First-principles data

Ga3Mn (space group P4_2/mnm)
functional: r2SCAN meta-GGA
volume: 16.2 Å^3/atom